Calculated properties

formula	space group	case	theory	remark	result
AgTmS2	R-3m	-	HSE	doubtful: the cells may be in different spin or electronic states, so their differences needn't come from the stated change	calculated band gap 0.00 eV
Sr5Ca	P4/mmm	-	GGA-PBEsol	-	average DOS within approximately ±0.2 eV of the Fermi level 1.201 states/eV per atom; arithmetic mean of the Voigt and Reuss shear moduli 6.51 GPa; VRH-averaged elastic modulus E 16.72 GPa; elastic tensor component C11 14.64 GPa; elastic tensor component C12 11.70 GPa; elastic tensor component C13 11.95 GPa
Ga2AlSb3	F222	-	PET-OMat-S (machine-learned potential)	-	ΔHf 0.05 eV per atom
tetragonal Cd3BN3	P4/mmm	-	SevenNet-l3i5 (machine-learned potential)	-	lowest zone-centre optic mode frequency (negative when imaginary) 48.40 1/cm
cubic Co2ReSi	Fm-3m	on the lattice of MnCo2Si	PBEsol+DMFT	-	largest lasting magnetic moment of any d shell in the paramagnetic regime 0.315 μB; largest instantaneous d-shell magnetic moment 1.392 μB; QP mass enhancement 1.350
triclinic C14H4Br10	P-1	-	mBEEF	-	calculated direct band gap 3.321 eV
CaBe2Ge2-type Pt2LaGe2	-	-	GGA-PBEsol	-	ΔHf -0.99 eV per atom
tetragonal TaSbRh6	P4/mmm	-3.6% uniaxial strain along [110]	MACE-MPA-0 (machine-learned potential)	-	elastic strain energy 22.93 meV per atom; uniaxial stress (tension positive) -14.12 GPa